Simulation summary

Ag₂HgSiSe₄ in I4̄2m, +2.25% shear strain between [110] and [001] by HISS → calculated minimum direct band gap 1.453 eV, ΔE vs. the undeformed cell 0.871 meV per atom, shear stress τ 0.463 GPa
Cd₃ZnSTe₃ in R3m, -1.5% biaxial strain in the (11-20) plane by PBEsol → calculated minimum direct band gap 0.253 eV
ZnIn6SiN8 in P-42m by HSE06 → calculated minimum direct band gap 0.947 eV
KRbMg₃GeP₄ in P2, -2.4% uniaxial strain along [001] by optB88-vdW → calculated minimum direct band gap 1.235 eV
Pb₄SSe₂Te in R3m by LDA → calculated minimum direct band gap 0.174 eV
Sr₃W₂O₉ in R3̄m by r2SCAN+D3(BJ)-ATM → calculated minimum direct band gap 3.063 eV
CaPdTe in F4̄3m by HSE06 → calculated minimum direct band gap 0.783 eV
TiSn₂Se₆ in C2/m, -1.2% uniaxial strain along [010] by r2SCAN+rVV10 (remark: doubtful: the gap is so narrow that the bands may be crossed or inverted) → calculated minimum direct band gap 0.526 eV
In₃AlAs₂Sb₂ in Pmm2 by evGW@r2SCAN → calculated minimum direct band gap 0.565 eV
GaAl₂BN₄ in I4̄2m, -2% biaxial strain in the (001) plane by PBEsol → calculated minimum direct band gap 3.109 eV
Mg₃ZnO₄ in Pm3̄m by GW (G0W0@r2SCAN) → calculated minimum direct band gap 5.999 eV
stannite-type Cu₂HgGeTe₄ by PBE0 → calculated minimum direct band gap 1.015 eV
beta-cristobalite AlPO₄ by HSE06 → calculated minimum direct band gap 7.136 eV
SrTiSi₂O₇ in Cmcm by r2SCAN+D3(BJ) → calculated minimum direct band gap 4.337 eV
FrInO₂ in I4̄2d, -1% uniaxial strain along [100] by LDA → calculated minimum direct band gap 1.633 eV
Ba₂SrCaSe₄ in P2/m by HSE06 → calculated minimum direct band gap 2.850 eV
Cu2CdSiSTe2Se in Cm, +3.6% shear strain between [100] and [010] by HSE06 → calculated minimum direct band gap 1.258 eV, ΔE vs. the undeformed cell 1.595 meV per atom, shear stress τ 0.579 GPa
Rb₂ScInBr₆ in R3, on the lattice of K2ScInBr6 by HSEsol+SOC → calculated minimum direct band gap 3.119 eV
CdHgZn₂Se₄ in P3m1 by HSE06 → calculated minimum direct band gap 1.060 eV
LaBiO₂Te in I4mm by r²SCAN → calculated minimum direct band gap 1.490 eV
Na₄SrP₂ in R3̄m by DD-r2SCANH → calculated minimum direct band gap 2.010 eV
chalcopyrite CdGeP₂, -3% biaxial strain in the (110) plane, other dimensions held by LDA → calculated minimum direct band gap 0.971 eV; vs experiment: unstrained CdGeP2 (chalcopyrite, I-42d): band gap = 1.72 eV
Sr4CdS5 in I4/mmm by evGW@r2SCAN → calculated minimum direct band gap 3.333 eV
NaSnBr₃ in Cmc2₁, +0.5% biaxial strain in the (010) plane by LDA → calculated minimum direct band gap 2.336 eV
BeCd₄S₂Te₃ in R3m by HSE06 → calculated minimum direct band gap 0.983 eV
Sr₂AlO₃H in I4mm by HSE06 → calculated minimum direct band gap 5.953 eV
Lu₄N₂S₂Se in C2/m by optB88-vdW → calculated minimum direct band gap 1.567 eV
Ba₂TlAlO₅ in Imma by SCAN0 → calculated minimum direct band gap 1.400 eV
Mg₃HgS₃Se in Cm by HSE06 → calculated minimum direct band gap 2.515 eV, hole effective mass (harmonic mean over directions) 0.767 m0
ZrMo₂O₈ in C2/m, +2.25% shear strain between [100] and [010] by HSE06+D3(BJ) → calculated minimum direct band gap 4.755 eV, ΔE vs. the undeformed cell 1.013 meV per atom, shear stress τ 0.950 GPa
Mg4ZnS2Se3 in Imm2, -0.75% biaxial strain in the (001) plane by BLYP → calculated minimum direct band gap 2.637 eV
MgCdSe₂ in Pmc2₁ by DD-RSH-CAM → calculated minimum direct band gap 3.195 eV